Computed values

## interstitial H in amorphous In-Ga oxide (In:Ga = 2:1), 180-atom sample no. 4
HISS + transition-state theory with r2SCAN prefactors results
remark: a learned potential made the glass; the activation energy is too high, to judge by measurements
base-10 logarithm of the diffusivity prefactor D0 in cm²/s in the +1 charge state, 100–400 °C: -1.9

## V_O in a-In-Ga-Zn-O (In:Ga:Zn = 1:2:1), structure 8, 171 atoms per cell
HSE06 (relaxed in HSE06) + transition-state theory with r2SCAN prefactors results
remark: a learned potential made the glass; not checked against measurements; corrected for the glass's own relaxation
base-10 logarithm of the diffusivity prefactor D0 in cm²/s in the +2 charge state, 100–400 °C: -1.4

## an O vacancy in amorphous In-Ga oxide (In:Ga = 1:1), 180-atom sample no. 4
HISS + transition-state theory with r2SCAN prefactors results
remark: a learned potential made the glass; not checked against measurements; corrected for the glass's own relaxation
base-10 logarithm of the diffusivity prefactor D0 in cm²/s in the +2 charge state, 100–400 °C: 0.3